DFT results

NiSi (Pnma), Co migration by the vacancy mechanism, on Si's site, paired with a vacancy of Si, axes b < a < c by RPBE on r2SCAN geometries (remark: not checked against measurements) -> solute–vacancy binding energy (positive = attractive) -0.20 eV
CH3N(CH2)CH3* on Al-terminated Al3Ti(110) by RPBE//rev-vdW-DF2 (remark: the same calculation in rev-vdW-DF2 missed its lab check) -> formation energy (gas-phase references: CH4, NH3, H2) 3.37 eV